First-principles data

formula, symmetry, system, theory, result
TiPbO2, "C2/m, No. 12", -, r2SCAN+U+rVV10, volumetric mass density 7.28 g/cm³; energy relative to the most stable decomposition products 43 meV per atom
Fe2BiSbO6, "Cmc21, No. 36", -, r2SCAN+U, shear modulus of elasticity 33 GPa; tensile modulus 82 GPa
W3SiN5, "P312, No. 149", -, r²SCAN, total magnetic moment per atom 0.0 μB/atom
Al2Fe6C, "Fm-3m, No. 225", -, GGA-PBEsol, E_f -0.2 eV atom⁻¹
WGa2N4, "R-3, No. 148", no spin, r²SCAN, E_f -0.5 eV atom⁻¹
Al2YO3N, "Cmcm, No. 63", -, r²SCAN, volumetric mass density 5.02 g/cm³; energy relative to the most stable decomposition products 157 meV per atom; E_coh per atom 6.42 eV atom⁻¹
ZnGe3Sb2, "Pmma, No. 51", -, r2SCAN+rVV10, shear modulus of elasticity 34 GPa; tensile modulus 85 GPa
NiSnSb2S6, P21/c, -, r2SCAN+rVV10, atomic volume 21 Å3/atom